Calculations on substitutional nitrogen (N_O) with additional hydrogen near the a-Al2O3/a-InGaZnO4 heterointerface (depth in a-InGaZnO4 = 0.2 Å, relative to interface 1) with r2SCAN (remark: one site in one model; a metastable level in HSE06; the glass itself may hold the carrier; the passivant doesn't stay bonded at the defect; includes a wider rearrangement of the stack; its depth differs with its charge; the same calculation in HSE06 missed its lab check) yield an ε(+4/+3) − E_VBM, a-InGaZnO4 of 1.43 eV.
With r2SCAN, we obtain for W on Ga's site with added H near the interface of amorphous SiO2 on amorphous InGaZnO4 (model 2) (1.8 Å into the amorphous InGaZnO4 from interface 1) (remark: one site in one model; one charge is only metastable; the glass itself may hold the carrier; the passivant doesn't stay bonded at the defect; includes a wider rearrangement of the stack; an unsure charge correction; not checked against measurements) an ε(+4/+3) − E_VBM, a-InGaZnO4 of 2.29 eV, an ε(+4/+2) − E_VBM, a-InGaZnO4 of 1.89 eV and an ε(+2/+1) − E_VBM, a-InGaZnO4 of 2.26 eV.
Calculations on a Ga vacancy near the interface of amorphous HfO2 on amorphous InGaZnO4 (depth in a-InGaZnO4 = 1.0 Å, relative to interface 1) with HSE06 (remark: one site in one model; includes a wider rearrangement of the stack; an unsure charge correction; a broken-symmetry spin state; this method missed its lab check) yield an ε(+4/0) − E_VBM, a-InGaZnO4 of 1.29 eV.